| Compound | Space group | System | Functional | Remark | Substitution energy [eV] |
|---|---|---|---|---|---|
| HfZrTiN3 | P3m1 | F on the N site (next to 3 Ti and 3 Zr), 1-in-12 replacement | GGA-PBE | doubtful: it includes the strain energy of another functional's geometry | 0.22 |
| VSe2 | P-3m1 | As on the Se site, 1-in-18 replacement | DFT-LDA | doubtful: it includes the strain energy of another functional's geometry | 0.99 |
| In3NP2 | P3m1 | Si on the N site, 1-in-4 replacement | r²SCAN | - | 0.33 |
| SnGe3Si2N8 | Pm | Ga substituting for Si (site 1 of 2), 1 in 4 | rSCAN | doubtful: it includes the strain energy of another functional's geometry | 2.92 |
| zinc-blende AlP | F-43m | As substituting for P, 1 in 27 | PET-OMAD-S+D3(BJ) (machine-learned potential) | - | 0.34 |
| GeSi4C4Sn | Cm | In on the Si site (site 1 of 4), 1-in-12 replacement | optB86b-vdW | doubtful: it includes the strain energy of another functional's geometry | 1.35 |
| orthorhombic NiSi | Pnma | Ge on the Si site, 1-in-16 replacement | GGA-PBEsol | - | 0.52 |
| ordered In1.5Ga0.5O3 | R3 | Mo on the In site (site 2 of 3), 1-in-12 replacement | GGA-PBEsol | - | 0.90 |
| ScIn3O6 | R3 | Ca substituting for Sc, 1 in 4 | LAK | doubtful: it includes the strain energy of another functional's geometry | 4.38 |
| GaAs | I-4m2 | Sn substituting for As, under -3% of biaxial strain in the (001) plane, 1 in 16 | GGA-PBEsol | doubtful | 1.53 |
| Hf2Zr2CN3 | R3m | O substituting for N (next to 6 Zr), 1 in 12 | GGA-PBEsol | doubtful | -1.65 |
| WGeSi | I4mm | V substituting for W, 1 in 9 | PET-MAD-S 1.6 (machine-learned potential) | - | -0.50 |
| YbBiSb | Amm2 | Pb substituting for Sb (next to 4 Bi, 2 Sb and 6 Yb), 1 in 12 | SevenNet-0 (machine-learned potential) | - | 0.31 |
| HfTiSi3Ge | Cm | Mg on the Ti site (site 1 of 2), 1-in-4 replacement | r²SCAN | - | 2.56 |
| B2 FeRh | Pm-3m | Au on the Rh site, 1-in-16 replacement | GGA-PBEsol | - | 0.64 |
| In3Al2P4As | Cm | Pb on the In site (site 2 of 3), 1-in-9 replacement | r²SCAN | doubtful: it includes the strain energy of another functional's geometry | 1.77 |
| La2Mg17 | R-3m | Ba on the La site, 1-in-4 replacement | GGA-PBEsol | - | 0.02 |
| Ga2AlSb3 | P3m1 | Mg on the Al site (site 1 of 2), 1-in-6 replacement | GGA-PBE | - | 0.22 |
| Al6P2NAs3 | P31m | Sn on the Al site (site 1 of 3), 1-in-18 replacement | PBEsol+D3(BJ) | doubtful: it includes the strain energy of another functional's geometry | 2.14 |
| TaMoS3Se | P3m1 | P on the S site (site 1 of 3), 1-in-12 replacement | rev-vdW-DF2 | - | 2.15 |
| AgCuIn4 | I422 | Mg on the Ag site, 1-in-4 replacement | SevenNet-0 (machine-learned potential) | - | -0.01 |
| Al7P2As5 | R3m | Ge substituting for As (site 4 of 5), 1 in 15 | PET-OMat-S (machine-learned potential) | - | 1.79 |
| TiAlO3 | R-3 | Sn substituting for Ti, 1 in 8 | r²SCAN | doubtful: it includes the strain energy of another functional's geometry | 4.82 |
| ZnSnAs2 | R3m | Te on the As site (next to 1 Sn and 3 Zn), 1-in-14 replacement | DFT-LDA | doubtful: it includes the strain energy of another functional's geometry | 0.02 |